{"compound": "ferroelectric orthorhombic hafnium dioxide", "system": "F_O–Ti_Hf complex, charge +2, spin 1/2, on the O site with 3 Hf at a mean 2.10 Å, about C1 symmetry, nucleus: O with 3 Hf at 2.05 to 2.17 Å, 2.78 Å from the atom with the most spin", "method": "DD-PBE0 on HSE06 geometries", "remark": "the electron may be partly the host's own", "¹⁷O Fermi contact term [MHz]": -3.93, "uniaxial hyperfine constant b of the oxygen-17 nucleus (A∥ = a + 2b) [MHz]": -4.70, "¹⁷O quadrupole coupling constant [MHz]": 1.06, "Voronoi atomic spin population ρ [electrons]": 0.026}
{"compound": "hexagonal lanthanum(III) oxide", "space_group": "P-3m1, #164", "system": "N_O–V_La complex, charge -3, spin 1/2, on the O site with 6 La at a mean 2.73 Å, about C1 symmetry, nucleus: O with 3 La at 2.28 to 2.31 Å, 3.44 Å from the atom with the most spin, mean of 2 alike", "method": "DFT-HSE06", "¹⁷O Fermi contact term [MHz]": -1.99, "uniaxial hyperfine constant b of the oxygen-17 nucleus (A∥ = a + 2b) [MHz]": -1.48, "Voronoi atomic spin population ρ [electrons]": 0.010, "local p-channel spin population (PAW-sphere projection) [electrons]": 0.007}
{"compound": "zircon-type hafnium(IV) silicate", "system": "La_Hf–H_i complex, charge +2, spin 1, about C1 symmetry, nucleus: O with 1 Si at 1.66 Å and 2 Hf at 2.19 to 2.29 Å, 2.25 Å from the atom with the most spin", "method": "r²SCAN on HSE06 geometries", "remark": "the defect's images may have set the spin's place; in a test radical the isotropic part was over 25% off the all-electron value", "¹⁷O Fermi contact term [MHz]": -32.4, "uniaxial hyperfine constant b of the oxygen-17 nucleus (A∥ = a + 2b) [MHz]": -27.6}
{"compound": "ordered Hf0.5Zr0.5O2", "space_group": "Pc, #7", "system": "La_Hf–La_Zr complex, polar orthorhombic phase, Hf and Zr in alternate (001) planes, charge -1, spin 1/2, about C1 symmetry, nucleus: O with 2 Hf at 2.07 to 2.11 Å and 1 Zr at 2.16 Å, 2.68 Å from the atom with the most spin", "method": "DD-PBE0 on HSE06 geometries", "remark": "this charge is never the stable one; the defect's images may have set the spin's place", "¹⁷O Fermi contact term [MHz]": -5.86, "uniaxial hyperfine constant b of the oxygen-17 nucleus (A∥ = a + 2b) [MHz]": -6.64, "¹⁷O quadrupole coupling constant [MHz]": 1.09, "Voronoi atomic spin population ρ [electrons]": 0.037}
{"compound": "α-Al2O3", "space_group": "R-3c", "system": "Rh on Al's site, charge +2, spin 1, about C1 symmetry, nucleus: O with 3 Al at 1.90 to 2.08 Å and 1 Rh at 1.95 Å, 1.95 Å from the atom with the most spin", "method": "r²SCAN on HSE06 geometries", "remark": "in a test radical the isotropic part was over 25% off the all-electron value", "¹⁷O Fermi contact term [MHz]": -4.81, "uniaxial hyperfine constant b of the oxygen-17 nucleus (A∥ = a + 2b) [MHz]": -5.92}
{"compound": "monoclinic ZrO2", "space_group": "P21/c", "system": "Mn on Zr's site, charge -2, spin 5/2, about C1 symmetry, nucleus: O with 2 Zr at 1.97 to 2.08 Å and 1 Mn at 2.09 Å, 2.09 Å from the atom with the most spin", "method": "r²SCAN on HSE06 geometries", "remark": "in a test radical the isotropic part was over 25% off the all-electron value", "¹⁷O Fermi contact term [MHz]": -9.05, "uniaxial hyperfine constant b of the oxygen-17 nucleus (A∥ = a + 2b) [MHz]": -1.24}
{"compound": "β-Ga2O3", "space_group": "C2/m", "system": "Al on Ga's site next to Be on Ga's site, charge 0, spin 1/2, on the Ga site with 4 O at a mean 1.84 Å and the Ga site with 6 O at a mean 2.00 Å, about C1 symmetry, nucleus: O with 1 Be at 2.01 Å and 2 Ga at 2.08 Å, with the most spin", "method": "PBEsol on HSE06 geometries", "¹⁷O Fermi contact term [MHz]": -26.7, "uniaxial hyperfine constant b of the oxygen-17 nucleus (A∥ = a + 2b) [MHz]": -97.1, "¹⁷O quadrupole coupling constant [MHz]": -8.75, "Voronoi atomic spin population ρ [electrons]": 0.672}
{"compound": "MgO", "space_group": "Fm-3m", "system": "Ti on Mg's site next to a vacancy of Mg, charge +2, spin 1, about C2v symmetry, nucleus: O with 6 Mg at 2.08 to 2.14 Å, 2.94 Å from the atom with the most spin, mean of 2 alike", "method": "PBEsol on HSE06 geometries", "remark": "HSE06, which gave the structure, may spread the hole too far", "¹⁷O Fermi contact term [MHz]": -0.72, "uniaxial hyperfine constant b of the oxygen-17 nucleus (A∥ = a + 2b) [MHz]": -3.62, "¹⁷O quadrupole coupling constant [MHz]": -0.85, "Voronoi atomic spin population ρ [electrons]": 0.047}
{"compound": "alpha-quartz silicon(IV) oxide", "space_group": "P3221, #154", "system": "Ga_Si–Cu_i complex, charge +1, spin 1/2, about C1 symmetry, nucleus: O with 2 Si at 1.63 to 1.64 Å, 2.67 Å from the atom with the most spin", "method": "r²SCAN on HSE06 geometries", "remark": "in a test radical the isotropic part was over 25% off the all-electron value", "¹⁷O Fermi contact term [MHz]": -11.8, "uniaxial hyperfine constant b of the oxygen-17 nucleus (A∥ = a + 2b) [MHz]": -3.06}
{"compound": "wurtzite zinc monoxide", "system": "Li_Zn–V_O complex, charge 0, spin 1/2, about Cs symmetry, nucleus: O with 4 Zn at 1.95 to 1.99 Å, 1.95 Å from the atom with the most spin, mean of 2 alike", "method": "DFT-HSE06", "remark": "this charge is never the stable one", "¹⁷O Fermi contact term [MHz]": -20.3, "uniaxial hyperfine constant b of the oxygen-17 nucleus (A∥ = a + 2b) [MHz]": -3.74, "¹⁷O quadrupole coupling constant [MHz]": -0.88, "nuclear quadrupole coupling asymmetry η": 0.34, "Voronoi atomic spin population ρ [electrons]": 0.024, "s-projected spin magnetization within the atom's PAW sphere [electrons]": 0.002}
{"compound": "rutile germanium oxide", "space_group": "P42/mnm, #136", "system": "Al_Ge–V_O complex, charge 0, spin 1/2, about C2v symmetry, nucleus: O with 3 Ge at 1.87 to 1.91 Å, 1.88 Å from the atom with the most spin, mean of 2 alike", "method": "r²SCAN on HSE06 geometries", "remark": "this charge is never the stable one; in a test radical the isotropic part was over 25% off the all-electron value", "¹⁷O Fermi contact term [MHz]": -25.6, "uniaxial hyperfine constant b of the oxygen-17 nucleus (A∥ = a + 2b) [MHz]": -4.20}
{"compound": "tetragonal strontium titanium oxide", "system": "point defect Zn_Ti, charge -1, spin 1/2, about C1 symmetry, nucleus: O with 1 Ti at 1.83 Å, 1 Zn at 2.06 Å and 3 Sr at 2.60 to 2.81 Å, 3.04 Å from the atom with the most spin", "method": "DD-PBE0 on HSE06 geometries", "remark": "this charge is never the stable one; some of the distortion may be the host's own", "¹⁷O Fermi contact term [MHz]": -5.10, "uniaxial hyperfine constant b of the oxygen-17 nucleus (A∥ = a + 2b) [MHz]": -3.47, "¹⁷O quadrupole coupling constant [MHz]": -1.16, "Voronoi atomic spin population ρ [electrons]": 0.019}